Simulation summary

* NbAl3 (niobium trialuminide) in #221: SCAN+rVV10 density of states N(E) averaged over approximately EF ± 0.2 eV 0.488 states/eV per atom, mean Fermi speed 5.523 10⁵ m/s